Calculated properties

## otherwise bare NiSi(010) slab (Pnma, with b the smallest lattice parameter) carrying 14.2 S adatoms per nm², reaction S(g) → S(surface), 1.13 nm² surface cell
r²SCAN+rVV10 results
remark: not checked against measurements; a rebuilt layer, which a real surface needn't reach; the starting surface has a lower form
avg. reaction energy, zero to current coverage: -4.37 eV

## zincite (zinc monoxide), zinc-vacancy-assisted migration of zinc-site scandium, path: the lowest for long-range travel within one plane, charge -1
DFT (PBEsol) results
remark: a rival form or path lies close; not checked against measurements
pressure derivative of the migration barrier, dE_m/dP: 1.9 Å³
∂Em/∂ε_biax in the (001) plane, tensile strain positive: 21 meV/%
min. dE_m/dε over orientations (uniaxial stress ∥ [100], tensile ε > 0): 0 meV/%
highest change in migration barrier per unit tensile strain over all orientations, uniaxial stress along [100]: 13 meV/%

## pristine β-Si3N4(0001), Mo atom (bonded to 6 C, and to Si of the surface) of intact adsorbed Mo(CO)6, 0.67 nm⁻² coverage
PBEsol ΔSCF on r²SCAN+rVV10 geometries results
remark: its lab check passed, but had no case like this; the surface is metastable, as it has a lower form; its calibration, in a metal, may not carry over; at best metastable, as a reacted form is lower; less sure for a transition metal in a compound
Mo 3d5/2 core ionization energy (relative to the vacuum level of the surface with no adsorbate, calibrated using one experimental peak): 234.07 eV

## amorphous phase of In-Ga-Zn-O with 5:1:3 cation stoichiometry, O atom (bonded to 2 In and 1 Ga; 2.82 Å from the defect) at interstitial H (charge -1; as H on metal; nearest metals In at 1.8 Å, In at 1.9 Å, Zn at 2.8 Å, Ga at 2.9 Å and Zn at 3.2 Å)
LAK on r²SCAN geometries results
remark: such values missed their lab check; a learned potential made the glass; usually not the lowest form at this charge
¹⁷O quadrupolar coupling constant C_Q: 4.82 MHz

## isolated Co adatom on Cu(110)
RPBE results
remark: the same calculation in r2SCAN+rVV10 missed its lab check on barriers; the adatom is metastable, as it's lower once it enters or rearranges the surface
surface exchange barrier: 0.300 eV

## Si(111), with one Br on each top Si atom, etch step (*Si)3SiBr + Cl(g) → Si-Cl-Si, with the radical bridging the two atoms whose bond has parted (Cl• breaking the Si-Si back bond), 1.15 nm² cell
r²SCAN+rVV10 results
remark: its electronic state is in doubt; without the halogen atom's spin-orbit coupling
reaction ZPE change, ΔZPE_rxn (product minus separated reactants): 0.04 eV

## Ir(cyclo[CCHCHCHCH]) adsorbed on Al/Ir-terminated IrAl(110) precovered with 4.9 AlCl per nm², surface cell area 1.02 nm²
optB88-vdW//rev-vdW-DF2 results
remark: the same calculation in rev-vdW-DF2 missed its lab check on clean surfaces; the layer rearranges into a higher form than its reference, and a lower one may exist; an adsorbed state may be short-lived
energy of formation from Ir(s), CH4(g) and H2(g): 5.15 eV
adsorption energy relative to that on the clean surface (positive = destabilized): -1.09 eV

## the reaction IrCp(CO)2* → Ir(cyclo[CCHCHCHCH])(CO)2* + H* on Ir(211) precovered with 7.7 O per nm², 1.82 nm² cell
rev-vdW-DF2 results
remark: this method missed its lab check on clean surfaces' barriers; further bonds break past the saddle
ETS − E(gas-phase reactant): -1.48 eV
change in transition-state energy from the clean surface, with both energies relative to the gas: 2.70 eV

## reaction Al(N(CH3)2)(Me-amd)* → Al(N(CH3)2)* + Me-amd* on Al-terminated NiAl(100), Me-amd: N,N'-dimethylacetamidinate
RPBE//rev-vdW-DF2 results
activation barrier relative to the adsorbed reactant: 0.14 eV

## interstitial Pt in amorphous Ru46W28N26, atom relaxed after insertion at the largest voids, unweighted mean over sites
RPBE on r²SCAN geometries results
remark: not checked against measurements; a learned potential made the glass; an estimate, as the glass settled further at some sites
heat of solution relative to bulk Pt: 0.62 eV

## amorphous phase of In-Ga-Zn-O with 2:1:1 cation stoichiometry, O atom (bonded to 2 In and 1 Ga; 3.18 Å from the defect) at an O vacancy with one H 3.7 Å away (charge -1; as H on metal; the missing O was bonded to 1 In, 1 Ga and 1 Zn; the metals nearest to the vacant site are In at 2.2 Å, In at 2.6 Å, Ga at 3.3 Å, Zn at 3.6 Å and Ga at 3.8 Å)
LAK on r²SCAN geometries results
remark: such values missed their lab check; a learned potential made the glass; it may ionize in a larger cell; metals trap two of the electrons, and in HSE06 such forms are almost never as stable as charge +1; includes a lasting rearrangement of the glass
¹⁷O quadrupolar coupling constant C_Q: 4.19 MHz

## polar orthorhombic (Pca21) Hf0.5Zr0.5O2 with Sr on 6.25% of the cation sites and compensating vacancies on 3.12% of the O sites, (111) film at -2% biaxial strain, one quasi-random Hf15Zr15Sr2O62 cell, uniform polarization reversal with the polar and spacer layers swapping roles
HSE06 on r²SCAN+rVV10 geometries results
remark: not checked against measurements
transition-state energy for polarization switching, relative to the initial polar state: 66.9 meV per formula unit

## wurtzite AlN (P63mc), Ga on Al's site next to Hf on Al's site, in its lowest form at each charge
hybrid DFT (HSE06) results
remark: its two charges lie on unlike sites or axes; a charge isn't stable at this strain; not checked against measurements
defect level E(0/-1) − Ev, (001) biaxial strain of +2%: 4.681 eV

## anatase (titanium(IV) oxide), magnesium–nitrogen complex (Mg_Ti–N_O), charge 0, spin 1/2, about Cs symmetry, nucleus: Ti with 6 O at 1.90 to 1.97 Å, 4.5 Å from the atom with the most spin, mean of 2 alike
hybrid DFT (HSE06) results
⁴⁷Ti isotropic hyperfine coupling constant: -0.48 MHz
⁴⁷Ti anisotropic hyperfine coupling b (A∥ = a + 2b): -0.10 MHz
e²qQ/h of ⁴⁷Ti: 11.7 MHz
electric field gradient asymmetry parameter: 0.64
N↑ − N↓ in the atom's Voronoi cell: 0.000 electrons

## an extra Zn atom in amorphous WO3, charge +2, Fermi level at mid-gap, mean over cells' lowest sites
DD-PBE0 on r²SCAN geometries results
remark: not checked against measurements; a learned potential made the glass; the glass settled further in some cells
solution energy referenced to the isolated Zn atom: -6.31 eV

## clean TiN(100), surface Ti atom (bonded to 5 N, and to O of the adsorbate; 0.1 Å below the adsorbate-free surface's top heavy atom; one of 3 alike) beside intact adsorbed Si(nPr)(OMe)3, 0.56 nm⁻² coverage
PBEsol ΔSCF on r²SCAN+rVV10 geometries results
remark: its lab check passed, but had no case like this; its calibration, in a metal, may not carry over
Ti 2p3/2 BE (vs. EF, one-point calibration to experiment): 454.89 eV